First-principles data

formula & system & theory & remark & 0 K thermochemical threshold energy [eV] \\
\hline
gas-phase electron-impact dissociative ionization e + CHCl → CCl⁺ + H + 2e & - & r2SCAN-D4//ωB97X-D3(BJ) & a ground state's spin is unsure & 12.45 \\
gas-phase dissociative electron attachment e⁻ + B(vinyl)Cl2 → B(vinyl)Cl + Cl⁻ & - & r2SCAN-D4//ωB97X-D3(BJ) & not checked against measurements & 1.51 \\
NH$_2$⁻ formation from SnH$_2$(NH$_2$)$_2$ by gas-phase DEA with loss of neutral SnH$_2$(NH$_2$) & - & r2SCAN-D4//ωB97X-D3(BJ) & not checked against measurements & 2.33 \\
the gas-phase dissociative electron attachment e⁻ + SiCl3(O2CH) → SiCl2(O2CH) + Cl⁻ & - & ωB97M-V//ωB97X-D3(BJ) & not checked against measurements & 1.25 \\
gas-phase ion-pair formation e⁻ + Se(SMe)2 → Se(SMe)⁺ + SMe⁻ + e⁻ & - & PBE0-D3(BJ)//ωB97X-D3(BJ) & not checked against measurements & 8.95 \\
gas-phase dissociative ionization e⁻ + Si(OH)3(OEt) → Si(OH)2(OEt)⁺ + OH + 2 e⁻ & - & r2SCAN-D4//ωB97X-D3(BJ) & not checked against measurements & 12.10 \\
electron-impact ion-pair formation from gas-phase HfCl$_4$(PH$_3$) giving HfCl$_3$(PH$_3$)⁺ and Cl⁻ & - & PBE0-D3(BJ)//ωB97X-D3(BJ) & not checked against measurements & 7.62 \\
gas-phase dissociative ionization e⁻ + SiH2(vinyl) → SiH2 + C2H3⁺ + 2 e⁻ & - & r2SCAN-D4//ωB97X-D3(BJ) & not checked against measurements & 12.13 \\
gas-phase dissociative electron attachment e⁻ + TaEtCl3 → TaCl3 + C2H5⁻ & - & ωB97M-V//ωB97X-D3(BJ) & not checked against measurements; a ground state's spin is unsure; spin-contaminated & 2.89 \\
gas-phase dissociative electron attachment e⁻ + Zr(OMe)4(CO) → Zr(OMe)3(CO)⁻ + OCH3 & - & r2SCAN-D4//ωB97X-D3(BJ) & not checked against measurements & 2.92 \\
gas-phase ion-pair formation e⁻ + SiH3(SMe) → SiH3⁺ + SMe⁻ + e⁻ & - & ωB97M-V//ωB97X-D3(BJ) & not checked against measurements & 9.79 \\
the gas-phase ion-pair formation e⁻ + GaMe2(AsH3) → GaMe(AsH3)⁺ + CH3⁻ + e⁻ & - & CCSD(T)//ωB97X-D3(BJ) & not checked against measurements & 8.56 \\
gas-phase ion-pair process e⁻ + Al(SiH$_3$)$_3$ → Al(SiH$_3$)$_2$⁺ + SiH$_3$⁻ + e⁻ & - & B2GP-PLYP-D3(BJ)//ωB97X-D3(BJ) & not checked against measurements & 7.84 \\
the gas-phase dissociative ionization e⁻ + SiHF3 → SiHF2 + F⁺ + 2 e⁻ & - & CCSD(T)//ωB97X-D3(BJ) & not checked against measurements & 24.39 \\
gas-phase ion-pair formation e⁻ + Ti(MeCp)I3 → Ti(MeCp)I2⁺ + I⁻ + e⁻ & - & r2SCAN-D4//ωB97X-D3(BJ) & not checked against measurements & 6.61 \\
the gas-phase dissociative electron attachment e⁻ + Ta(NH2)4 → Ta(NH2)3⁻ + NH2 & - & ωB97M-V//ωB97X-D3(BJ) & not checked against measurements & 4.08 \\
gas-phase dissociative electron attachment e⁻ + Nb(NMe2)3 → Nb(NMe2)2⁻ + NMe2 & - & B2GP-PLYP-D3(BJ)//ωB97X-D3(BJ) & not checked against measurements; spin-contaminated & 3.34 \\
gas-phase dissociative ionization e⁻ + Ru(allyl)Cl(CO) → Ru(allyl)Cl + CO⁺ + 2 e⁻ & - & PBE0-D3(BJ)//ωB97X-D3(BJ) & not checked against measurements & 16.07 \\
Cl⁺ + Pd + 2e⁻ channel in the electron ionization of gas-phase PdCl & - & r2SCAN-D4//ωB97X-D3(BJ) & not checked against measurements & 16.26 \\
the gas-phase dissociative ionization e⁻ + IrCp(cod) → IrCp + cod⁺ + 2 e⁻ & cod: 1,5-cyclooctadiene & r2SCAN-D4//ωB97X-D3(BJ) & not checked against measurements & 13.52 \\
gas-phase dissociative ionization e⁻ + 1-C4H8 → CH3CH2CHCH⁺ (rearranged) + H + 2 e⁻ & parent molecule: 1-butene & ωB97M-V//ωB97X-D3(BJ) & - & 11.76 \\
gas-phase electron-impact dissociative ionization CF$_3$OH + e⁻ → H⁺ + CF$_3$O + 2e⁻ & parent molecule: trifluoromethanol & ωB97M-V//ωB97X-D3(BJ) & - & 18.46 \\
electron-impact ion-pair formation from gas-phase TiF$_3$ giving TiF$_2$⁺ and F⁻ & - & ωB97M-V//ωB97X-D3(BJ) & not checked against measurements & 10.80 \\
gas-phase dissociative electron attachment e⁻ + RhCp(C2H4)2 → RhCp(C2H4)⁻ + C2H4 & - & ωB97M-V//ωB97X-D3(BJ) & not checked against measurements & 0.53 \\
the gas-phase dissociative electron attachment e⁻ + GeF3Cl → GeF2Cl + F⁻ & - & PBE0-D3(BJ)//ωB97X-D3(BJ) & not checked against measurements & 1.82 \\
ClO + F⁻ channel of DEA to gaseous ClOF & - & r2SCAN-D4//ωB97X-D3(BJ) & not checked against measurements & -1.60 \\
dissociative electron attachment to gas-phase SiHFCl yielding SiFCl⁻ + H & - & PBE0-D3(BJ)//ωB97X-D3(BJ) & not checked against measurements & 1.05 \\
gas-phase reaction e + AlH$_3$(PH$_3$) → PH$_3$⁺ + AlH$_3$ + 2e & - & r2SCAN-D4//ωB97X-D3(BJ) & not checked against measurements & 10.33 \\
dissociative electron attachment to gas-phase HfCl$_4$(OH$_2$) yielding HfCl$_3$(OH$_2$)⁻ + Cl & - & B2GP-PLYP-D3(BJ)//ωB97X-D3(BJ) & not checked against measurements & 4.07 \\
SiH$_2$(OCH$_2$CF$_3$)⁺ (rearranged) + H + 2e⁻ channel in the electron ionization of gas-phase SiH$_3$(OCH$_2$CF$_3$) & - & PBE0-D3(BJ)//ωB97X-D3(BJ) & not checked against measurements & 10.32 \\
gas-phase dissociative ionization e⁻ + Ni(MeCp)(allyl) → Ni(MeCp) + allyl⁺ + 2 e⁻ & - & PBE0-D3(BJ)//ωB97X-D3(BJ) & not checked against measurements & 11.16 \\
gas-phase electron-impact dissociative ionization TaCl$_3$ + e⁻ → Cl⁺ + TaCl$_2$ + 2e⁻ & - & PBE0-D3(BJ)//ωB97X-D3(BJ) & not checked against measurements; a ground state's spin is unsure & 17.73 \\